AgCuAl3 [I4mm], (110) surface, 4.0 Å film by DFT-PBEsol (remark: doubtful) => density of electronic states g(E) within roughly 0.2 eV on either side of the Fermi level 0.470 states/eV per atom
CoAuSn4 [P4/mmm, tetragonal], (101)-oriented surface, 7.4-Å-thick slab by DFT (r2SCAN) => density of electronic states g(E) within roughly 0.2 eV on either side of the Fermi level 0.498 states/eV per atom
ordered Ta0.5Nb2.5W [I4/mmm, tetragonal], (100)-oriented surface, 4.6-Å-thick slab by DFT-PBEsol => density of electronic states g(E) within roughly 0.2 eV on either side of the Fermi level 1.416 states/eV per atom
Sc3Zn2Ga [P-3m1, trigonal] by DFT (r2SCAN) => density of electronic states g(E) within roughly 0.2 eV on either side of the Fermi level 0.673 states/eV per atom
MgLa2 [P4/mmm, tetragonal], (110)-oriented surface, 7.9-Å-thick slab by DFT (r2SCAN) => density of electronic states g(E) within roughly 0.2 eV on either side of the Fermi level 1.245 states/eV per atom
Nb5Pt4Cu [P4/mmm, tetragonal], (110)-oriented surface, 5.9-Å-thick slab by hybrid DFT (HSE06) (remark: doubtful) => density of electronic states g(E) within roughly 0.2 eV on either side of the Fermi level 0.689 states/eV per atom
TiSnSb [Fddd, orthorhombic], (100)-oriented surface, 8.2-Å-thick slab by r2SCAN+D3(BJ)-ATM => density of electronic states g(E) within roughly 0.2 eV on either side of the Fermi level 0.723 states/eV per atom
IrZn2Ge [P6_3/mmc, hexagonal] by rev-vdW-DF2 => density of electronic states g(E) within roughly 0.2 eV on either side of the Fermi level 0.202 states/eV per atom
ordered InP0.5Sb0.5 [P-3m1, trigonal], (10-10)-oriented surface, 3.4-Å-thick slab by DFT (r2SCAN) (remark: doubtful) => density of electronic states g(E) within roughly 0.2 eV on either side of the Fermi level 0.320 states/eV per atom
Cu3Au-type TiPt3, (311)-oriented surface, 4.7-Å-thick slab by r2SCAN+SOC => density of electronic states g(E) within roughly 0.2 eV on either side of the Fermi level 0.611 states/eV per atom
TaPd2 [I4/mmm, tetragonal] by optB88-vdW => density of electronic states g(E) within roughly 0.2 eV on either side of the Fermi level 0.532 states/eV per atom, mean Fermi speed 3.972 10⁵ m/s, isotropic shear modulus μ (Hill approximation) 47.16 GPa, VRH Young's modulus 131.7 GPa, elastic tensor component C11 239.9 GPa, elastic tensor component C12 232.7 GPa
Sr6MgAg, (100) surface slab, t_film ≈ 9 Å, surface ∥ parent {110}_tet, Cd replacing the outermost Mg by hybrid DFT (HSE06) => density of electronic states g(E) within roughly 0.2 eV on either side of the Fermi level 0.930 states/eV per atom